Simulation summary

crystal  symmetry  theory  bulk modulus K [GPa]
orthorhombic MnNiIrPt intermetallic  Pmmm  DFT-PBEsol  263
rhombohedral lead tin oxide Pb<sub>3</sub>SnO<sub>6</sub>  R-3  MACE-MPA-0+D3(BJ) (machine-learned potential)  109
PtZn2Cu4  I4/mmm  MACE-MPA-0 (machine-learned potential)  120
trigonal Y<sub>2</sub>Pt<sub>3</sub>NiAl<sub>2</sub> intermetallic  P3m1  DFT-PBEsol  129
orthorhombic SnSi<sub>4</sub>C  Imm2  PET-OMat-S (machine-learned potential)  92
orthorhombic strontium tin selenide Sr<sub>3</sub>SnSe<sub>4</sub>  Cmmm  PET-OMAD-S (machine-learned potential)  46
monoclinic Zn<sub>2</sub>GeSiN<sub>4</sub>  Pm  PET-OMAD-S (machine-learned potential)  165
monoclinic PdTeSe<sub>4</sub>  P2/m  DFT-PBEsol  50
tetragonal MgScNO  P4/mmm  DFT-PBEsol  186
orthorhombic Ti<sub>3</sub>Nb<sub>3</sub>Pt<sub>2</sub> intermetallic  Pmm2  DFT-PBEsol  202
cubic beryllium zinc sulfide BeZn<sub>3</sub>S<sub>4</sub>  P-43m  DFT (LDA)  90
rhombohedral BaB<sub>2</sub>HfO<sub>6</sub>  R-3  DFT-HSE06  99
orthorhombic Ga<sub>3</sub>AlSbAs<sub>3</sub>  Amm2  MACE-MPA-0 (machine-learned potential)  57
tetragonal Bi<sub>2</sub>O<sub>2</sub>Se  I4/mmm  DFT-PBEsol  88
rhombohedral indium gallium aluminum arsenide InGa<sub>3</sub>Al<sub>4</sub>As<sub>8</sub>  R3m  PET-OMat-S (machine-learned potential)  61
orthorhombic ordered W<sub>0.5</sub>Mo<sub>0.5</sub>Pt  Pmmm  DFT-PBEsol  314